Relaxed structures from a DFT study of atomic O adsorbed on Rh(211) precovered with 1.7 (MeCp) per nm²

They can include metastable forms and reference structures, such as a clean host or a free molecule. Learned potentials proposed many of the starting structures, and made any amorphous part.

A slab (C18H21ORh120), relaxed in rev-vdW-DF2 with the first 60 atoms held:
160
Lattice="13.4753 0 0 -2.6951 13.2031 0 0 0 25" pbc="T T F"
Rh 6.738 0 6
Rh -0.27 1.32 6
Rh 6.199 2.641 6
Rh -0.808 3.961 6
Rh 5.66 5.281 6
Rh -1.347 6.601 6
Rh 5.121 7.922 6
Rh -1.887 9.242 6
Rh 4.582 10.562 6
Rh -2.426 11.883 6
Rh 2.156 0.44 6.778
Rh 8.624 1.76 6.778
Rh 1.617 3.081 6.778
Rh 8.085 4.401 6.778
Rh 1.078 5.721 6.778
Rh 7.546 7.042 6.778
Rh 0.539 8.362 6.778
Rh 7.007 9.682 6.778
Rh 0 11.002 6.778
Rh 6.468 12.323 6.778
Rh 11.05 0.88 7.556
Rh 4.043 2.2 7.556
Rh 10.511 3.521 7.556
Rh 3.504 4.841 7.556
Rh 9.972 6.161 7.556
Rh 2.965 7.482 7.556
Rh 9.433 8.802 7.556
Rh 2.426 10.122 7.556
Rh 8.894 11.443 7.556
Rh 1.887 12.763 7.556
Rh 0 0 8.334
Rh 6.468 1.32 8.334
Rh -0.539 2.641 8.334
Rh 5.929 3.961 8.334
Rh -1.078 5.281 8.334
Rh 5.39 6.601 8.334
Rh -1.617 7.922 8.334
Rh 4.851 9.242 8.334
Rh -2.156 10.562 8.334
Rh 4.312 11.883 8.334
Rh 8.894 0.44 9.112
Rh 1.887 1.76 9.112
Rh 8.355 3.081 9.112
Rh 1.347 4.401 9.112
Rh 7.816 5.721 9.112
Rh 0.808 7.042 9.112
Rh 7.277 8.362 9.112
Rh 0.27 9.682 9.112
Rh 6.738 11.002 9.112
Rh -0.269 12.323 9.112
Rh 4.312 0.88 9.89
Rh 10.78 2.2 9.89
Rh 3.773 3.521 9.89
Rh 10.241 4.841 9.89
Rh 3.234 6.161 9.89
Rh 9.702 7.482 9.89
Rh 2.695 8.802 9.89
Rh 9.163 10.122 9.89
Rh 2.156 11.443 9.89
Rh 8.624 12.763 9.89
Rh 13.199 1.316 10.652
Rh 6.179 2.64 10.666
Rh 12.648 3.963 10.664
Rh 5.643 5.28 10.657
Rh 12.115 6.6 10.661
Rh 5.11 7.915 10.658
Rh 11.574 9.237 10.668
Rh 4.563 10.559 10.662
Rh 11.036 11.877 10.655
Rh 4.026 13.199 10.658
Rh 2.137 0.42 11.415
Rh 8.604 1.758 11.412
Rh 1.59 3.078 11.399
Rh 8.059 4.406 11.414
Rh 1.059 5.738 11.421
Rh 7.532 7.023 11.414
Rh 0.527 8.35 11.425
Rh 6.987 9.669 11.39
Rh -0.023 10.998 11.424
Rh 6.447 12.33 11.408
Rh 11.059 0.892 12.15
Rh 4.051 2.188 12.196
Rh 10.501 3.529 12.209
Rh 3.501 4.854 12.193
Rh 9.97 6.159 12.194
Rh 2.967 7.484 12.186
Rh 9.441 8.782 12.199
Rh 2.427 10.13 12.212
Rh 8.885 11.448 12.183
Rh 1.884 12.756 12.187
Rh 6.476 1.309 13.034
Rh 12.913 2.64 13.029
Rh 5.915 3.972 13.037
Rh 12.387 5.282 13.023
Rh 5.389 6.611 13.035
Rh 11.858 7.911 13.023
Rh 4.844 9.241 13.023
Rh 11.309 10.565 13.036
Rh 4.318 11.885 13.043
Rh 10.762 13.2 13.036
Rh 1.849 1.778 13.673
Rh 8.314 3.082 13.665
Rh 1.321 4.364 13.668
Rh 7.255 8.385 13.679
Rh 0.242 9.671 13.667
Rh 6.711 10.97 13.678
Rh 8.839 0.419 13.771
Rh 7.762 5.721 13.835
Rh -0.339 12.332 13.821
Rh 0.754 7.015 13.898
Rh 3.718 3.504 14.398
Rh 2.69 8.781 14.438
Rh 9.104 10.141 14.41
Rh 4.24 0.888 14.462
Rh 10.761 2.218 14.455
Rh 10.171 4.808 14.494
Rh 3.191 6.111 14.477
Rh 9.646 7.492 14.469
Rh 2.078 11.436 14.467
Rh 8.617 12.695 14.471
O 10.041 0.66 15.419
C 7.908 5.792 15.992
C 0.732 6.242 15.982
C 0.684 7.671 16.03
C -0.22 12.432 15.978
H -0.132 5.585 16.089
H 7.829 2.929 16.219
H -0.232 8.246 16.181
C 0.814 11.412 16.247
C 3.124 0.528 16.274
C 8.948 4.779 16.317
H 6.867 5.601 16.28
C 2.109 5.826 16.316
C 8.525 7.11 16.271
C 2.035 8.181 16.347
H -1.265 12.255 16.259
C 2.902 7.007 16.539
H 0.552 10.395 16.53
C 4.512 0.314 16.584
H 2.555 1.41 16.577
C 10.176 5.474 16.59
C 9.915 6.914 16.572
H 7.94 7.984 16.561
C 2.052 12.067 16.557
H 2.333 4.848 16.749
C 8.558 3.441 16.874
H 4.852 7.848 16.925
H 6.472 1.106 16.977
H 9.42 2.773 17.006
H 10.568 7.646 17.049
H 2.175 9.064 16.981
H 2.913 11.609 17.05
H 5.163 2.307 17.106
H 11.033 5.029 17.1
C 5.431 1.258 17.299
H 4.722 6.103 17.258
C 4.187 7.062 17.311
H 8.07 3.583 17.857
H 5.388 1.082 18.39
H 3.983 7.282 18.375

A slab (C18H21ORh120), relaxed in rev-vdW-DF2 with the first 60 atoms held:
160
Lattice="13.4753 0 0 -2.6951 13.2031 0 0 0 25" pbc="T T F"
Rh 6.738 0 6
Rh -0.27 1.32 6
Rh 6.199 2.641 6
Rh -0.808 3.961 6
Rh 5.66 5.281 6
Rh -1.347 6.601 6
Rh 5.121 7.922 6
Rh -1.887 9.242 6
Rh 4.582 10.562 6
Rh -2.426 11.883 6
Rh 2.156 0.44 6.778
Rh 8.624 1.76 6.778
Rh 1.617 3.081 6.778
Rh 8.085 4.401 6.778
Rh 1.078 5.721 6.778
Rh 7.546 7.042 6.778
Rh 0.539 8.362 6.778
Rh 7.007 9.682 6.778
Rh 0 11.002 6.778
Rh 6.468 12.323 6.778
Rh 11.05 0.88 7.556
Rh 4.043 2.2 7.556
Rh 10.511 3.521 7.556
Rh 3.504 4.841 7.556
Rh 9.972 6.161 7.556
Rh 2.965 7.482 7.556
Rh 9.433 8.802 7.556
Rh 2.426 10.122 7.556
Rh 8.894 11.443 7.556
Rh 1.887 12.763 7.556
Rh 0 0 8.334
Rh 6.468 1.32 8.334
Rh -0.539 2.641 8.334
Rh 5.929 3.961 8.334
Rh -1.078 5.281 8.334
Rh 5.39 6.601 8.334
Rh -1.617 7.922 8.334
Rh 4.851 9.242 8.334
Rh -2.156 10.562 8.334
Rh 4.312 11.883 8.334
Rh 8.894 0.44 9.112
Rh 1.887 1.76 9.112
Rh 8.355 3.081 9.112
Rh 1.347 4.401 9.112
Rh 7.816 5.721 9.112
Rh 0.808 7.042 9.112
Rh 7.277 8.362 9.112
Rh 0.27 9.682 9.112
Rh 6.738 11.002 9.112
Rh -0.269 12.323 9.112
Rh 4.312 0.88 9.89
Rh 10.78 2.2 9.89
Rh 3.773 3.521 9.89
Rh 10.241 4.841 9.89
Rh 3.234 6.161 9.89
Rh 9.702 7.482 9.89
Rh 2.695 8.802 9.89
Rh 9.163 10.122 9.89
Rh 2.156 11.443 9.89
Rh 8.624 12.763 9.89
Rh 6.723 0.001 10.654
Rh 13.184 1.318 10.653
Rh 6.182 2.639 10.661
Rh 12.648 3.961 10.659
Rh 5.647 5.28 10.663
Rh 12.115 6.601 10.659
Rh 5.107 7.916 10.665
Rh 11.574 9.235 10.665
Rh 4.559 10.556 10.664
Rh 11.037 11.88 10.655
Rh 2.131 0.413 11.426
Rh 8.603 1.765 11.399
Rh 1.59 3.072 11.397
Rh 8.06 4.41 11.424
Rh 1.063 5.732 11.405
Rh 7.538 7.028 11.422
Rh 0.53 8.359 11.416
Rh 6.991 9.668 11.393
Rh -0.028 11.011 11.445
Rh 6.442 12.314 11.393
Rh 11.046 0.867 12.191
Rh 4.045 2.186 12.188
Rh 10.509 3.536 12.194
Rh 3.511 4.858 12.194
Rh 9.972 6.167 12.192
Rh 2.969 7.484 12.196
Rh 9.44 8.801 12.216
Rh 2.425 10.121 12.221
Rh 8.89 11.435 12.166
Rh 1.886 12.756 12.182
Rh 13.455 0.001 13.011
Rh 6.472 1.308 13.029
Rh 12.916 2.643 13.026
Rh 5.931 3.966 13.037
Rh -1.079 5.289 13.022
Rh 5.398 6.606 13.034
Rh -1.61 7.918 13.026
Rh 4.85 9.239 13.039
Rh 11.297 10.559 13.008
Rh 4.309 11.893 13.032
Rh 8.896 0.417 13.699
Rh 1.848 1.777 13.667
Rh 8.345 3.05 13.684
Rh 1.32 4.371 13.661
Rh 7.266 8.402 13.686
Rh 0.244 9.683 13.672
Rh 6.673 10.998 13.676
Rh 0.745 7.014 13.823
Rh 7.776 5.706 13.858
Rh -0.34 12.329 13.941
Rh 4.278 0.916 14.448
Rh 10.733 2.153 14.405
Rh 3.719 3.514 14.393
Rh 10.202 4.803 14.462
Rh 3.152 6.107 14.492
Rh 9.652 7.494 14.462
Rh 2.628 8.768 14.473
Rh 9.121 10.111 14.511
Rh 2.126 11.449 14.452
Rh 8.583 12.801 14.523
O 9.086 11.501 15.795
C 7.962 5.723 16.043
C 0.872 6.997 15.976
H -1.046 9.752 15.987
C -0.602 13.157 16.019
C -0.222 11.775 16.1
H 1.066 0.299 16.155
H 0.799 4.126 16.222
C 3.27 0.791 16.314
H 6.208 4.465 16.297
C 9.066 4.754 16.284
C 1.916 5.989 16.301
H 5.879 6.209 16.274
H -0.17 6.803 16.264
C 8.579 7.058 16.28
C 1.486 8.313 16.254
C 1.247 11.73 16.347
H -2.209 11.014 16.424
C 1.701 13.114 16.486
H 8.862 3.73 16.604
C 6.593 5.447 16.614
C 10.281 5.469 16.553
C 3.134 6.691 16.598
C 9.978 6.899 16.555
H 7.979 7.914 16.595
C 2.872 8.128 16.573
H 0.887 9.165 16.557
C -1.166 10.695 16.551
H 3.181 1.778 16.772
C 1.55 4.64 16.849
H 2.432 3.985 16.933
H 5.336 0.184 16.964
H 11.175 5.044 17.012
H 10.619 7.65 17.021
H 1.681 10.953 16.984
H 3.979 6.248 17.125
H 3.521 8.862 17.053
H -0.991 10.478 17.622
H 6.637 5.467 17.722
H 1.116 4.758 17.86

A slab (C18H21ORh120), relaxed in rev-vdW-DF2 with the first 60 atoms held:
160
Lattice="13.4753 0 0 -2.6951 13.2031 0 0 0 25" pbc="T T F"
Rh 6.738 0 6
Rh -0.27 1.32 6
Rh 6.199 2.641 6
Rh -0.808 3.961 6
Rh 5.66 5.281 6
Rh -1.347 6.601 6
Rh 5.121 7.922 6
Rh -1.887 9.242 6
Rh 4.582 10.562 6
Rh -2.426 11.883 6
Rh 2.156 0.44 6.778
Rh 8.624 1.76 6.778
Rh 1.617 3.081 6.778
Rh 8.085 4.401 6.778
Rh 1.078 5.721 6.778
Rh 7.546 7.042 6.778
Rh 0.539 8.362 6.778
Rh 7.007 9.682 6.778
Rh 0 11.002 6.778
Rh 6.468 12.323 6.778
Rh 11.05 0.88 7.556
Rh 4.043 2.2 7.556
Rh 10.511 3.521 7.556
Rh 3.504 4.841 7.556
Rh 9.972 6.161 7.556
Rh 2.965 7.482 7.556
Rh 9.433 8.802 7.556
Rh 2.426 10.122 7.556
Rh 8.894 11.443 7.556
Rh 1.887 12.763 7.556
Rh 0 0 8.334
Rh 6.468 1.32 8.334
Rh -0.539 2.641 8.334
Rh 5.929 3.961 8.334
Rh -1.078 5.281 8.334
Rh 5.39 6.601 8.334
Rh -1.617 7.922 8.334
Rh 4.851 9.242 8.334
Rh -2.156 10.562 8.334
Rh 4.312 11.883 8.334
Rh 8.894 0.44 9.112
Rh 1.887 1.76 9.112
Rh 8.355 3.081 9.112
Rh 1.347 4.401 9.112
Rh 7.816 5.721 9.112
Rh 0.808 7.042 9.112
Rh 7.277 8.362 9.112
Rh 0.27 9.682 9.112
Rh 6.738 11.002 9.112
Rh -0.269 12.323 9.112
Rh 4.312 0.88 9.89
Rh 10.78 2.2 9.89
Rh 3.773 3.521 9.89
Rh 10.241 4.841 9.89
Rh 3.234 6.161 9.89
Rh 9.702 7.482 9.89
Rh 2.695 8.802 9.89
Rh 9.163 10.122 9.89
Rh 2.156 11.443 9.89
Rh 8.624 12.763 9.89
Rh 13.203 1.317 10.652
Rh 6.181 2.639 10.669
Rh 12.648 3.956 10.662
Rh 5.642 5.278 10.659
Rh 12.111 6.603 10.662
Rh 5.103 7.916 10.659
Rh 11.575 9.239 10.658
Rh 4.569 10.56 10.656
Rh 11.035 11.879 10.663
Rh 4.024 13.202 10.662
Rh 2.136 0.436 11.424
Rh 8.605 1.757 11.412
Rh 1.598 3.065 11.411
Rh 8.067 4.408 11.408
Rh 1.057 5.716 11.393
Rh 7.523 7.021 11.416
Rh 0.522 8.38 11.418
Rh 6.989 9.668 11.388
Rh -0.023 10.988 11.434
Rh 6.442 12.331 11.414
Rh 11.061 0.892 12.15
Rh 4.048 2.194 12.195
Rh 10.502 3.53 12.209
Rh 3.51 4.829 12.197
Rh 9.969 6.16 12.193
Rh 2.964 7.497 12.192
Rh 9.438 8.783 12.195
Rh 2.427 10.129 12.182
Rh 8.883 11.448 12.183
Rh 1.88 12.769 12.214
Rh 13.457 0 13.038
Rh 6.471 1.317 13.044
Rh 12.919 2.642 13.033
Rh 5.925 3.966 13.032
Rh 12.382 5.281 13.027
Rh 5.388 6.603 13.039
Rh -1.615 7.918 13.017
Rh 4.84 9.249 13.027
Rh 11.303 10.551 13.029
Rh 4.318 11.887 13.038
Rh 8.319 3.084 13.664
Rh 1.309 4.418 13.672
Rh 0.785 7.006 13.664
Rh 7.252 8.384 13.679
Rh 6.71 10.969 13.678
Rh -0.3 12.311 13.668
Rh 8.842 0.42 13.774
Rh 1.815 1.76 13.808
Rh 7.765 5.718 13.84
Rh 0.217 9.654 13.901
Rh 3.179 6.145 14.399
Rh 9.102 10.139 14.41
Rh 2.155 11.425 14.437
Rh 4.229 0.874 14.478
Rh 10.763 2.216 14.456
Rh 3.685 3.527 14.474
Rh 10.178 4.809 14.49
Rh 9.647 7.496 14.464
Rh 2.657 8.752 14.468
Rh 8.623 12.696 14.471
O 10.045 0.657 15.421
C 1.886 1.833 15.956
C 7.93 5.789 15.999
C 0.221 8.881 15.99
C 0.158 10.31 16.037
H -0.637 8.216 16.099
C 2.947 0.844 16.243
H 0.844 1.625 16.227
H -0.763 10.874 16.194
H 7.892 2.908 16.278
C 2.491 3.15 16.251
C 8.982 4.786 16.324
H 6.891 5.599 16.289
C 8.535 7.114 16.271
C 1.603 8.478 16.318
C 1.506 10.831 16.349
H 1.891 4.019 16.531
C 2.387 9.667 16.533
H 0.016 13.026 16.536
C 4.159 1.539 16.571
C 3.876 2.982 16.598
C 10.205 5.498 16.583
C 9.928 6.934 16.567
H 7.94 7.982 16.559
H 1.838 7.504 16.754
C 8.627 3.446 16.903
H 4.311 10.565 16.922
H 9.506 2.797 17.016
H 10.571 7.673 17.046
H 1.644 11.717 16.979
H 5.024 1.107 17.079
H 5.777 3.842 17.12
H 11.08 5.065 17.071
H 4.416 4.991 17.174
H 4.261 8.805 17.168
C 3.685 9.735 17.281
C 4.714 3.951 17.374
H 8.174 3.589 17.903
H 3.495 9.894 18.359
H 4.61 3.765 18.459

A slab (C18H21ORh120), relaxed in rev-vdW-DF2 with the first 60 atoms held:
160
Lattice="13.4753 0 0 -2.6951 13.2031 0 0 0 25" pbc="T T F"
Rh 6.738 0 6
Rh -0.27 1.32 6
Rh 6.199 2.641 6
Rh -0.808 3.961 6
Rh 5.66 5.281 6
Rh -1.347 6.601 6
Rh 5.121 7.922 6
Rh -1.887 9.242 6
Rh 4.582 10.562 6
Rh -2.426 11.883 6
Rh 2.156 0.44 6.778
Rh 8.624 1.76 6.778
Rh 1.617 3.081 6.778
Rh 8.085 4.401 6.778
Rh 1.078 5.721 6.778
Rh 7.546 7.042 6.778
Rh 0.539 8.362 6.778
Rh 7.007 9.682 6.778
Rh 0 11.002 6.778
Rh 6.468 12.323 6.778
Rh 11.05 0.88 7.556
Rh 4.043 2.2 7.556
Rh 10.511 3.521 7.556
Rh 3.504 4.841 7.556
Rh 9.972 6.161 7.556
Rh 2.965 7.482 7.556
Rh 9.433 8.802 7.556
Rh 2.426 10.122 7.556
Rh 8.894 11.443 7.556
Rh 1.887 12.763 7.556
Rh 0 0 8.334
Rh 6.468 1.32 8.334
Rh -0.539 2.641 8.334
Rh 5.929 3.961 8.334
Rh -1.078 5.281 8.334
Rh 5.39 6.601 8.334
Rh -1.617 7.922 8.334
Rh 4.851 9.242 8.334
Rh -2.156 10.562 8.334
Rh 4.312 11.883 8.334
Rh 8.894 0.44 9.112
Rh 1.887 1.76 9.112
Rh 8.355 3.081 9.112
Rh 1.347 4.401 9.112
Rh 7.816 5.721 9.112
Rh 0.808 7.042 9.112
Rh 7.277 8.362 9.112
Rh 0.27 9.682 9.112
Rh 6.738 11.002 9.112
Rh -0.269 12.323 9.112
Rh 4.312 0.88 9.89
Rh 10.78 2.2 9.89
Rh 3.773 3.521 9.89
Rh 10.241 4.841 9.89
Rh 3.234 6.161 9.89
Rh 9.702 7.482 9.89
Rh 2.695 8.802 9.89
Rh 9.163 10.122 9.89
Rh 2.156 11.443 9.89
Rh 8.624 12.763 9.89
Rh 13.202 1.317 10.658
Rh 6.178 2.638 10.665
Rh 12.651 3.955 10.654
Rh 5.642 5.281 10.662
Rh 12.109 6.599 10.657
Rh 5.104 7.919 10.659
Rh 11.575 9.245 10.661
Rh 4.566 10.558 10.663
Rh 11.037 11.879 10.661
Rh 4.032 13.201 10.655
Rh 2.137 0.426 11.437
Rh 8.602 1.744 11.416
Rh 1.594 3.08 11.427
Rh 8.065 4.407 11.386
Rh 1.055 5.7 11.414
Rh 7.526 7.055 11.414
Rh 0.522 8.357 11.392
Rh 6.988 9.667 11.414
Rh -0.015 11.021 11.419
Rh 6.447 12.317 11.417
Rh 11.065 0.875 12.151
Rh 4.042 2.205 12.214
Rh 10.503 3.51 12.182
Rh 3.505 4.837 12.194
Rh 9.967 6.185 12.198
Rh 2.973 7.47 12.197
Rh 9.433 8.808 12.191
Rh 2.43 10.138 12.193
Rh 8.889 11.441 12.203
Rh 1.884 12.766 12.183
Rh 6.472 1.327 13.037
Rh 12.915 2.64 13.03
Rh 5.916 3.969 13.032
Rh 12.38 5.281 13.024
Rh 5.397 6.602 13.031
Rh 11.851 7.926 13.021
Rh 4.848 9.234 13.031
Rh -2.155 10.562 13.017
Rh 4.313 11.901 13.038
Rh 10.764 13.191 13.034
Rh 1.858 1.749 13.67
Rh 8.311 3.107 13.679
Rh 7.802 5.699 13.68
Rh 0.77 7.056 13.671
Rh 0.248 9.647 13.664
Rh 6.703 10.987 13.67
Rh 8.832 0.442 13.776
Rh 1.269 4.398 13.823
Rh 7.234 8.354 13.858
Rh -0.32 12.296 13.904
Rh 4.312 0.863 14.439
Rh 10.188 4.803 14.409
Rh 2.638 8.784 14.399
Rh 10.738 2.255 14.468
Rh 3.683 3.512 14.476
Rh 3.145 6.17 14.478
Rh 9.655 7.448 14.47
Rh 9.113 10.142 14.465
Rh 2.125 11.393 14.468
Rh 8.604 12.74 14.458
O 10.032 0.682 15.43
C 1.311 4.45 15.986
C 7.39 8.41 16.036
C -0.308 11.514 15.992
C -0.376 12.943 16.04
H -1.164 10.846 16.102
H 1.396 0.299 16.201
H -0.45 3.203 16.248
C 2.395 3.462 16.232
H -0.787 4.945 16.235
C 1.95 5.769 16.245
H 5.665 7.142 16.267
C 8.487 7.432 16.279
H 5.283 8.874 16.287
C 8.014 9.739 16.277
C 1.076 11.116 16.32
C 3.666 0.265 16.352
H 2.151 2.442 16.528
H 1.355 6.637 16.538
C 1.855 12.307 16.536
C 3.612 4.144 16.571
C -0.061 4.185 16.563
C 3.33 5.58 16.582
H 8.274 6.41 16.598
C 6.023 8.124 16.607
C 9.706 8.137 16.559
C 9.41 9.57 16.561
H 7.419 10.602 16.583
H 1.315 10.142 16.755
H 3.788 13.196 16.908
H 3.8 1.152 16.981
H 10.594 7.71 17.025
H 10.049 10.314 17.038
H 4.475 3.703 17.073
H 3.952 6.305 17.105
H 3.723 11.442 17.184
C 3.155 12.378 17.281
H -0.013 4.202 17.669
H 6.069 8.124 17.715
H 2.967 12.556 18.356
